According to DFT-PBEsol, Mg₂CdZnS₄ in R3m, #160 has a static εr of 8.1.

According to r2SCAN+D3(BJ), VHfS₄ in P-6m2, #187 (remark: without LO-TO splitting) has a highest Γ-point phonon frequency of 395 cm^-1.

At the DFT-PBEsol level, BeHgS2 in I-42d (remark: without LO-TO splitting) shows a highest Γ-point phonon frequency of 538 cm^-1.

At the DFT-PBEsol level, CsRbK₂Se₂ in P4mm, #99 shows an elastic constant C13 of 12.65 GPa, an elastic constant C33 of 29.54 GPa, an elastic constant C44 of 5.00 GPa, a polycrystalline Poisson's ratio ν (Hill average) of 0.318, an aggregate compressional wave velocity VP of 2.701 km/s and a polycrystalline transverse sound velocity of 1.396 km/s.

At the r2SCAN+SOC level, Ti₃MoIr₂ in Cmmm, #65 shows a formation enthalpy of -0.81 eV/atom.

At the DFT-r2SCAN level, Sr₃Ca₃SnS₈ in R-3m, #166 (uniaxial [11-20] strain of +3%) shows a lowest optical phonon frequency at Γ (imaginary shown as negative) of 75.36 cm^-1, an average ε∞ of 4.484 and a n∞ (orientational average) of 2.118.

At the DFT-r2SCAN level, ZrMoSe₄ in P-6m2, #187 (lattice parameters set to TiMoSe₄ values) shows a DOS within ~0.2 eV of EF of 0.193 states/eV per atom.

At the DFT-PBEsol level, ordered In₀.₂₅Al₀.₇₅Bi in Cm, #8 shows a formation enthalpy of 0.10 eV/atom.

According to rVV10, HgCN₂ (mercury(II) cyanamide) in P2₁/c, #14 has a lowest optical phonon frequency at Γ (imaginary shown as negative) of 31.64 cm^-1.

According to DFT-r2SCAN, Sr2MnO3 in Immm (-1% uniaxial strain along [010]) has an a of 3.589 angstrom, a lattice constant b of 3.855 angstrom, a unit-cell parameter c of 12.71 angstrom, a ρ_calc of 5.254 g/cm^3, an average distance from each atom to its closest neighbor of 2.136 angstrom and a shortest O–X distance (X in the first shell) of 1.927 angstrom.

According to MACE-MPA-0 (machine-learned potential), γ-CsPbI3 in Pnma has a lowest optical phonon frequency at Γ (imaginary shown as negative) of 14.78 cm^-1.

According to DFT-HSE06, ordered CdS₀.₈Se₀.₂ in R3m, #160 (pressurized to 8 GPa) has a ΔV/V of -10.36 %.

According to WC, TlTeS in P1, #1 has a formation enthalpy of -0.15 eV/atom.

At the HISS level, LaY₃Ag₄Te₈ in P1, #1 shows an average volume per atom of 30.9 Å^3/atom.

At the DFT-r2SCAN level, Cs₂SeF₂Br₄ in I4/mmm, #139 shows an average ε∞ of 3.289, a n∞ (orientational average) of 1.814 and a refractive index difference ne − no of -0.334.

According to PET-OMat-S (machine-learned potential), ordered Ti₀.₅Hf₀.₅Ga₃ in P4/mmm, #123 has a formation enthalpy of -0.34 eV/atom.

At the TPSS level, SrMoO3 in C2/m shows a calculated band gap of 0.00 eV.

According to TASK, GaAl₂BAs₄ in R3m, #160 has a reciprocal of the direction-averaged inverse hole effective mass of 0.198 m_0.

According to DFT-HSE06, ScGaAlN₃ in I4mm, #107 has an a of 3.050 angstrom, a unit-cell parameter c of 12.61 angstrom, a ρ_calc of 5.199 g/cm^3, an average distance from each atom to its closest neighbor of 2.024 angstrom, a shortest Sc–X distance (X in the first shell) of 2.158 angstrom and a longest Sc bond length in the first coordination shell of 2.199 angstrom.

According to DFT (LDA), VCu in Pm-3m, #221 has an average volume per atom of 12.1 Å^3/atom.

According to DFT-r2SCAN, Y3CuSnS7 in P63 (+3% biaxial strain in the (0001) plane) has a lowest optical phonon frequency at Γ (imaginary shown as negative) of 55.22 cm^-1, an average ε∞ of 7.033, a n∞ (orientational average) of 2.652 and a refractive index difference ne − no of -0.016.

At the DFT (LDA) level, B2 YAg shows a DOS within ~0.4 eV of EF of 0.802 states/eV per atom.

At the DFT-HSE06 level, NbSiBi in P4/nmm shows a DOS within ~0.2 eV of EF of 0.182 states/eV per atom, an arithmetic mean of the Voigt and Reuss shear moduli of 94.78 GPa, a VRH-averaged elastic modulus E of 228.4 GPa, an elastic constant C11 of 240.8 GPa, an elastic constant C12 of 84.77 GPa and an elastic constant C13 of 77.08 GPa.

According to DFT-PBEsol, Th₄N₄Br₃Cl in I4mm, #107 has a reciprocal of the direction-averaged inverse hole effective mass of 1.001 m_0, an arithmetic mean of the Voigt and Reuss shear moduli of 41.99 GPa, a VRH-averaged elastic modulus E of 104.7 GPa, a maximum zone-centre phonon frequency ω_max of the modelled cell of 656.8 cm^-1, a mixing energy relative to ThNCl and ThNBr in the P4/nmm structure of 4.784 meV/atom and a polycrystalline Poisson's ratio ν (Hill average) of 0.246.